DFT results

compound, space group, case, functional, remark, result
bare C54-TiSi2(001), -, "surface Si atom (bonded to 2 Si and 3 Ti, and to O of the adsorbate; 0.2 Å below the adsorbate-free surface's top heavy atom) beside reacted O3 (split into 3 × O (on Si and Ti)), coverage 0.64 per nm²", PBEsol ΔSCF on r²SCAN+rVV10 geometries, "its lab check passed, but had no case like this; the thin slab distorts; the surface is metastable, as it has a lower form; other products may be lower", "E_B(Si 2p3/2) (E_F = 0, calibrated to one experimental line) 99.96 eV; ΔE_B(Si 2p3/2) relative to the substrate line 0.81 eV"
diamond cubic Si, Fd-3m, "Ge on Si's site next to interstitial Si, charge +1, spin 1/2, about Cs symmetry, nucleus: Ge with 4 Si at 2.39 to 2.43 Å, part of the defect, 3.09 Å from the atom with the most spin", DD-PBE0 on HSE06 geometries, this charge is never the stable one, N↑ − N↓ in the atom's Voronoi cell 0.016 electrons
SrPtGe, "P213, No. 198", cell and coordinates from the r²SCAN meta-GGA, r²SCAN, -, ρλ at constant λ 41.3 ×10⁻¹⁶ Ω m²
"CH3CHCHC(CH3)O adsorbate on RuAl(100), Al-terminated", -, -, r²SCAN+rVV10//rev-vdW-DF2, the same calculation in rev-vdW-DF2 missed its lab check on binding energies, harmonic Gibbs free energy of adsorption at 10 Pa and 200 °C -1.24 eV; harmonic Gibbs free energy of adsorption at 10 Pa and 300 °C -0.94 eV; harmonic Gibbs free energy of adsorption at 10 Pa and 400 °C -0.64 eV
the reaction Ru(Me-amd)2(CO)2(g) + 6 AlH3(N(CH3)3)(g) → RuAl6(s) + 6 N(CH3)3(g) + 2 CH3CHNCH3(g) + CH3NCH2(g) + 2 CO(g) + 7 H2(g) + NH3(g), -, "Me-amd: N,N'-dimethylacetamidinate", CCSD(T) with measured sublimation enthalpies and rev-vdW-DF2's formation energy of the solid, -, ΔH_r at 298 K -0.05 eV
gas-phase reaction Rh(CH2CHCH2)3 → RhH(CH2CHCH2)2 + CH2CCH2, -, -, PBE0-D3(BJ), not checked against measurements, "ΔH_298K of reaction 187.8 kJ mol⁻¹; ΔrS at 298 K, 1 bar 182 J/(mol K)"
"TiN(111) with a monolayer of O occupying the next N sites and an H:O ratio of 1:3 in that layer, versus amorphous HfO2 with 6.7 OH per nm²", -, "initial uptake of MoO2Cl2 after the inhibitor butanethiol (100 Pa; a full layer wherever it stays), P_prec = 10 Pa", transition-state theory on optB88-vdW//r²SCAN+rVV10 (no better than guessing on published processes), "r2SCAN+rVV10 missed its lab check on sticking probabilities; first steps on ideal surfaces, not a film's selectivity; one patch of a glass that a learned potential made; the limits are for a further step that takes 1 s or no time; this approach missed its lab check on selectivity; uptake on oxidised TiN is rough", "lower-bound log₁₀ uptake-rate ratio, oxidised TiN/HfO2, at 250 °C -1.2; upper limit of log10 of the uptake rate on oxidized TiN over that on HfO2 at 250 °C 3.2"
bare Ir(111) slab, -, "C atom (in CH2; bonded to 2 H, and to 2 Ir of the surface) of the adsorbed product of the step Me* → CH2* + H* (earlier: Me is adsorbed alone), surface coverage 0.98 nm⁻²", PBEsol ΔSCF on r²SCAN+rVV10 geometries, the product may have lower forms, "E_B(C 1s) (E_F = 0, calibrated to one experimental line) 283.22 eV"